## a-Al2O3 with an areal fluorine density of 7.2×10¹⁴ cm⁻², reaction Al(TMEDA)* + 3 F* → Al vacancy + AlF3(TMEDA)(g) (TMEDA = tetramethylethylenediamine) at a top Al atom (originally bonded to 2 O and 2 F), 1.11 nm² supercell
ωB97M-V//r²SCAN+rVV10 results
remark: not checked against measurements; one patch of a glass that a learned potential made; the surface is metastable, as it has a lower form
energy change on desorption of the etch product: 3.22 eV

## a-HfO2 with an areal fluorine density of 6.7×10¹⁴ cm⁻², reaction Hf(OCH3)* + 3 F* → Hf vacancy + HfF3(OCH3)(g) at a top Hf atom (originally bonded to 5 F and 1 O), 1.19 nm² supercell
RPBE//r²SCAN+rVV10 results
remark: not checked against measurements; one patch of a glass that a learned potential made; the surface is metastable, as it has a lower form
energy change on desorption of the etch product: 1.63 eV